Computed values

At the DFT-LDA level, Sr2PtAl2Ga [P-6m2] shows a formation energy from the elements of -0.6 eV per atom.